Computed values

| Formula | Symmetry | System | Method | Remark | Result |
|---|---|---|---|---|---|
| [Ba(H2O)9]²⁺ + H3SiO4⁻ = [Ba(H3SiO4)(H2O)8]⁺ + H2O (aqueous) | - | ligand, in any protonation state: silicate | r2SCAN-D4/SMD//B3LYP-D4 with no outer waters | the same calculation in ωB97M-V/SMD missed its lab check; the method's mean absolute error on like measurements is 10.1 log units | log K for binding at 25 °C 4.8 |
| the reaction HCHO* → HCO* + H* on Ir(111) precovered with 7.8 CO per nm² | - | 1.03 nm² cell | rev-vdW-DF2 | not checked against measurements; the layer rearranges into a higher form than its reference, and a lower one may exist | reaction energy with each species adsorbed separately -0.56 eV |
| single niobium adatom on a bare MgO(100) surface | - | - | r2SCAN+rVV10 | this method missed its lab check on barriers | activation energy for adatom hopping along the easiest direction 0.552 eV |
| alpha-quartz silica | P3221 | K_i–Al_Si, charge state +1, total spin 1/2, approximate point group C1 | HSE | HSE06, which gave the structure, may spread the hole too far | combined contribution of all aluminum atoms to the net spin magnetisation -0.01 electrons; combined contribution of all potassium atoms to the net spin magnetisation 0.00 electrons; combined contribution of all oxygen atoms to the net spin magnetisation 1.02 electrons; combined contribution of all silicon atoms to the net spin magnetisation -0.01 electrons |
| wurtzite gallium nitride | P63mc | Va_N–S_N, charge +1, C1 symmetry, local vibrational mode: the 3rd highest of 3, in a phonon gap | r²SCAN | its lab check passed, but had no case like this | Δω_harm (³²S → ³⁴S, defect S atom) -7.9 cm^-1 |
| H transfer to the surface (SiH2I2* → SiHI2* + H*) on the Si-terminated CoSi2(111) slab with a preadsorbed Cl layer of 9.0 atoms nm⁻² | - | surface cell area 1.12 nm² | optB88-vdW//rev-vdW-DF2 | not checked against measurements; the surface itself rearranges; may include a further rebuilding of the surface | reaction energy with each species adsorbed separately 1.45 eV |
| amorphous-phase InGaZnO4 | - | reaction Ga-O + NH3 → Ga-NH2 + H-O of one molecule with one Ga-O bond, for one 1.91 Å Ga–O bond chosen for a low-energy transition state, attacked Ga bonded to 5 O, leaving O bonded to 2 Ga and 1 In at 104° and 105° to that bond | rev-vdW-DF2 on r2SCAN+rVV10 geometries | barely checked against measurements; a learned potential made the glass; other bonds change too; probably about 0.2 eV too low, to judge by coupled cluster on molecules; the search is unsure in glasses with a metal; includes the molecule's move from another atom, where it may react more easily | energy barrier relative to the most stable pre-reaction complex at the bond 1.03 eV |
| oxygen vacancy with incorporated sulfur near the interface between amorphous La2O3 and the amorphous SiO2 beneath it | - | 1.8 Å into the a-La2O3 from interface 1 | HSE | one site in one model; a metastable level; the passivant doesn't stay bonded at the defect; the defect moves or rebonds away from this site; includes a wider rearrangement of the stack; an unsure charge correction; its depth differs with its charge; this method missed its lab check | E(+6/+5) − EV, with EV of amorphous La2O3 3.63 eV |
| H3O⁺-assisted hydrolysis of Si(CH3)(OH)2–OSiH3 (a cluster mimicking low-k organosilica) at the Si–O bond in water | - | 4 additional explicit water molecules, 1 M etchant, associative mechanism | B3LYP-D4/C-PCM | this method missed its lab check; probably too high, as the hydronium must stay beside the bond | free-energy increase ΔG at 25 °C between the two states identified by ωB97M-V as setting the barrier 93.5 kJ/mol |
| reaction Ru(CH2CHCH2)2(cod)* + O* → Ru(CH2CHCH2)(cod)* + CH2CHCH2O* on Ru(0001) precovered with 7.5 O per nm² | - | 1.59 nm² cell, cod: 1,5-cyclooctadiene | harmonic transition-state theory on RPBE//rev-vdW-DF2 | the barrier may be too high, as the path starts above the reactants' lowest state; only an estimate, as no saddle converged; may be too fast, as any rise to the separated fragments isn't counted | log10 of the forward rate constant in s⁻¹ at 200 °C, per site at unit coverages -8.6; log10 of the forward rate constant in s⁻¹ at 300 °C, per site at unit coverages -4.8; log10 of the forward rate constant in s⁻¹ at 400 °C, per site at unit coverages -2.2 |
| β-Si3N4(0001) with 6.0 NH2 and 6.0 NH per nm² | - | band of the wag of NH2 bonded to Hf and Si (one mode per cell) at the reacting site after the step N-Hf(NH2)(NMe2)2* + NH3 → N-Hf(NH2)2(NMe2)* + HNMe2 (earlier: Hf(NMe2)4 binds at N-H and loses NMe2 as HNMe2, then NH3 replaces the grafted group's NMe2 with NH2, releasing HNMe2), 1.5 nm² cell | GGA-PBEsol | not checked against measurements; another conformer than in r2SCAN+rVV10; the product may have lower forms; rough, from few k-points | in-plane infrared intensity Ix + Iy per cell 210 km/mol |
| hydrogen-passivated (2×1) reconstruction of the germanium (001) surface, outside the reaction site | - | reaction Ge2H6(g) → GeH3* + GeH3* (dissociative adsorption; GeH3 goes to the Ge atom and GeH3 to the Ga atom) at the two atoms of one dimer (bare Ge and bare Ga), 2.56 nm² surface cell | r2SCAN+rVV10 | not checked against measurements | adsorption energy before reaction (negative if bound) -0.55 eV; product energy referenced to the separated reactants -1.20 eV |